Simulation summary

With DFT-PBEsol, we obtain for Al₃TaO₇ [C222₁, orthorhombic] (remark: doubtful) a hole conductivity effective mass (directional harmonic mean) of 1.889 m0. With DFT (r2SCAN), we obtain for CaYAsS [R3m, rhombohedral] a hole conductivity effective mass (directional harmonic mean) of 0.408 m0. Calculations on FrCs2I3F6 [C2/m] with DFT-PBEsol (remark: doubtful) yield a hole conductivity effective mass (directional harmonic mean) of 1.828 m0. With DFT-PBEsol, we obtain for YBiOS₂ [Ima2, orthorhombic] a hole conductivity effective mass (directional harmonic mean) of 0.480 m0, a GH of 33.16 GPa, a Young's modulus (Voigt–Reuss–Hill average) of 87.17 GPa, a maximum phonon frequency at Γ (simulation cell) of 523.2 cm⁻¹, a Poisson's ratio (Hill) of 0.314 and a vL (polycrystal) of 4.422 km/s. With DFT (r2SCAN), we obtain for NaSr2LiCl6 [R3] a hole conductivity effective mass (directional harmonic mean) of 1.611 m0. Calculations on Cs₄TeSe [P4/mmm, tetragonal] with vdW-DF3-opt2 (remark: doubtful) yield a hole conductivity effective mass (directional harmonic mean) of 1.927 m0. Calculations on NaAg2ScCl6 [R-3] with r²SCAN+D3(BJ)-ATM (remark: doubtful) yield a hole conductivity effective mass (directional harmonic mean) of 2.400 m0. With DFT (r2SCAN), we obtain for BaGa₂O₄ [C2, monoclinic] a hole conductivity effective mass (directional harmonic mean) of 1.461 m0, a GH of 34.37 GPa, a Young's modulus (Voigt–Reuss–Hill average) of 89.47 GPa, a maximum phonon frequency at Γ (simulation cell) of 791.5 cm⁻¹, a Poisson's ratio (Hill) of 0.301 and a vL (polycrystal) of 4.861 km/s. With DFT-PBEsol, we obtain for Ca₂CdSe₃ [Immm, orthorhombic] (remark: doubtful) a hole conductivity effective mass (directional harmonic mean) of 0.410 m0. With DFT (LDA), we obtain for HfZrTi₂Ni₄Ge₄ [Pm, monoclinic] a hole conductivity effective mass (directional harmonic mean) of 0.735 m0. With BEEF-vdW, we obtain for AgGeP [R3m, rhombohedral] a hole conductivity effective mass (directional harmonic mean) of 0.303 m0, a GH of 24.47 GPa, a Young's modulus (Voigt–Reuss–Hill average) of 63.69 GPa, an elastic stiffness coefficient c11 of 96.31 GPa and an elastic stiffness coefficient c12 of 19.45 GPa. Calculations on Hf₂SnGeO₈ [C222, orthorhombic] with DFT (r2SCAN) yield a hole conductivity effective mass (directional harmonic mean) of 2.504 m0, a maximum phonon frequency at Γ (simulation cell) of 837.0 cm⁻¹ and an alloy formation enthalpy from the I4̄m2 parent compounds HfSnO₄ and HfGeO₄ of 6.029 meV atom⁻¹. Calculations on Mg₃Ge₂ZnO₆ [Pm, monoclinic] with r²SCAN+rVV10 yield a hole conductivity effective mass (directional harmonic mean) of 2.562 m0. With r²SCAN+D3(BJ)-ATM, we obtain for LuGaO₃ [R32, rhombohedral] a hole conductivity effective mass (directional harmonic mean) of 2.059 m0. Calculations on Ba₂PbSnO₆ [C2/m, monoclinic] with DFT (r2SCAN) (remark: doubtful) yield a hole conductivity effective mass (directional harmonic mean) of 1.732 m0. With DFT (LDA), we obtain for SnPbGe2Si8 [P1] (remark: doubtful: the gap is so narrow that the bands may be inverted) a hole conductivity effective mass (directional harmonic mean) of 0.157 m0.